DFT results

MACE-MPA-0+D3(BJ) (machine-learned potential) gives monoclinic Cs2Sr2STe2 in C2/m a lowest optical phonon at the zone centre (negative if imaginary) of 30.43 cm⁻¹.